DFT results

Q: What does PBE+D3(BJ) give for MoSeTe (P6<sub>3</sub>mc) (-0.5% biaxial strain in the (0001) plane)?
A: The strain energy per atom is 0.711 meV per atom and the average of the two in-plane principal stresses (tension taken as positive) is -0.954 GPa.

Task: estimate the DFT (PBEsol) result for Y<sub>4</sub>GaN<sub>5</sub> (R3m) (remark: doubtful).
Answer: orientationally averaged effective hole mass (harmonic average) 5.585 m₀

Q: What does bond-order (force field) give for CdZnTe2 (P3m1)?
A: The average volume per atom is 30.7 Å³/atom.

Q: What does PBE+D3(BJ) give for Al<sub>2</sub>SeS (P-6m2)?
A: The softest optical mode frequency at q = 0 (negative if unstable) is 23.82 cm-1, the mean clamped-ion dielectric constant is 6.365, the directionally averaged long-wavelength refractive index is 2.523 and the birefringence Δn (n<sub>e</sub> − n<sub>o</sub>) is -0.332.

Task: estimate the DFT (PBEsol) result for GaAlP<sub>2</sub> (P3m1).
Answer: low-frequency dielectric constant 11.6

Task: estimate the PET-MAD-S 1.6 (machine-learned potential) result for HfTa2Nb4N7 (Cm) (-0.5% biaxial strain in the (001) plane).
Answer: strain energy per atom 0.807 meV per atom and average of the two in-plane principal stresses (tension taken as positive) -2.352 GPa

Q: What does PET-OMat-S (machine-learned potential) give for LaNdBi2 (R-3m)?
A: The compression modulus is 48 GPa.

Task: estimate the PET-MAD-S 1.6 (machine-learned potential) result for Pb<sub>3</sub>GeSi<sub>6</sub> (R3m).
Answer: softest optical mode frequency at q = 0 (negative if unstable) 29.49 cm-1

Q: What does DFT (r2SCAN) give for ScYAl<sub>2</sub>O<sub>6</sub> (P-3m1)?
A: The effective mass of electrons is 0.44 m₀.

Q: What does PET-OMAD-S (machine-learned potential) give for VMoS5 (I4mm) (remark: without LO-TO splitting)?
A: The highest phonon wavenumber at q = 0 (without LO–TO splitting) is 527 cm-1.

Q: What does DFT (LDA) give for iron (Fe) (Fm-3m) (+1.6% biaxial strain in the (001) plane, other dimensions held) (remark: doubtful)?
A: The density of electronic states g(E) within roughly 0.2 eV on either side of the Fermi level is 1.659 states/eV per atom and the Fermi-surface average of v<sub>F</sub> is 3.858 10⁵ m/s.

Task: estimate the DFT (PBE) result for Hf5NbN6 (C2/m) (+2% uniaxial strain along [100]).
Answer: density of electronic states g(E) within roughly 0.4 eV on either side of the Fermi level 0.313 states/eV per atom